Simulation summary

Mg₃S₂Se (No. 71) by PET-OMAD-S (machine-learned potential) → bulk elastic modulus 74 GPa
Pb₄Se₃S₅ (No. 8) by PET-OMat-S (machine-learned potential) → bulk elastic modulus 27 GPa
LaRbKSbSe₄ (No. 10) by PET-OMat-S (machine-learned potential) → bulk elastic modulus 32 GPa
InB₃P₄ (No. 8) by MACE-MPA-0 (machine-learned potential) → bulk elastic modulus 119 GPa
cesium rubidium potassium fluoride Cs₂RbKF₄ (No. 10) by PET-MAD-S 1.6+D3(BJ) (machine-learned potential) → bulk elastic modulus 30 GPa
intermetallic La₄Pt (No. 10) by PET-OMat-S (machine-learned potential) → bulk elastic modulus 28 GPa
intermetallic Nb₃W₂Mo (No. 38) by DFT (PBEsol) → bulk elastic modulus 245 GPa
Ca3MgTe4 (Pm-3m) by r2SCAN meta-GGA → bulk elastic modulus 42 GPa
calcium silver telluride CaAg₂Te₂ (No. 164) by r2SCAN meta-GGA → bulk elastic modulus 47 GPa
Zn₃La₃SiGe₂ (No. 155) by HSE06 hybrid DFT → bulk elastic modulus 76 GPa
Fe2AsPTe2 (P-1) by HSEsol → bulk elastic modulus 139 GPa
lutetium tantalum sulfide LuTaS₄ (No. 13) by HSE03 → bulk elastic modulus 80 GPa
intermetallic Mn₂FeZn (No. 123) by r2SCAN meta-GGA (remark: doubtful: it relaxed to a cell whose proportions differ from the given one's by over 8%) → bulk elastic modulus 122 GPa
Ag₂CaSiSTe₃ (No. 8) by MACE-MPA-0 (machine-learned potential) → bulk elastic modulus 30 GPa
SrB2SiS6 (P1) by MACE-MPA-0 (machine-learned potential) → bulk elastic modulus 49 GPa
scandium hafnium niobium oxide Sc₂HfNbO (No. 123) by DFT (PBEsol) → bulk elastic modulus 132 GPa
sodium potassium fluoride NaK₂F₃ (No. 139) by DFT-LDA → bulk elastic modulus 49 GPa
Sc2TiO5 (Cmcm) by PET-OMat-S (machine-learned potential) → bulk elastic modulus 159 GPa
LaPtIn3 (I4mm) by MACE-MPA-0 (machine-learned potential) → bulk elastic modulus 69 GPa
intermetallic Rh₂CuSn (No. 123) by PET-OMat-S (machine-learned potential) → bulk elastic modulus 170 GPa
TiRh4Zn2Al (P4/mmm) by PET-OMat-S (machine-learned potential) → bulk elastic modulus 186 GPa
hafnium zirconium oxide HfZr₃O₂ (No. 12) by SevenNet-0 (machine-learned potential) (remark: doubtful: it relaxed to a cell whose proportions differ from the given one's by over 8%) → bulk elastic modulus 127 GPa
intermetallic TaPt₂Ag (No. 139) by DFT (PBEsol) → bulk elastic modulus 252 GPa
strontium zinc germanide Sr₂ZnGe₃ (No. 8) by PET-OMat-S (machine-learned potential) → bulk elastic modulus 35 GPa
Mg9CdIn2 (P-3m1) by DFT (PBEsol) → bulk elastic modulus 42 GPa
CaMg₂NBi (No. 123) by r2SCAN meta-GGA → bulk elastic modulus 72 GPa
ScSb3SeTe5 (Pm) by PET-OMat-S+D3(BJ) (machine-learned potential) → bulk elastic modulus 34 GPa
Pt₃S₂Se₄ (No. 164) by rVV10 → bulk elastic modulus 52 GPa
tin lead silicide SnPbSi₂ (No. 160) by r2SCAN meta-GGA → bulk elastic modulus 53 GPa
intermetallic OsIn₃ (No. 136) by DFT (PBEsol) → bulk elastic modulus 106 GPa
Al₂GaBAs₄ (No. 160) by DFT (PBEsol) → bulk elastic modulus 79 GPa
Al₂Ag₂STe₂Se (No. 5) by DFT (PBEsol) → bulk elastic modulus 38 GPa